| Compound | Space group | Functional | Average volume per atom [Å³/atom] |
|---|---|---|---|
| triclinic CaFeO5As | P-1 | r2SCAN+U | 12.1 |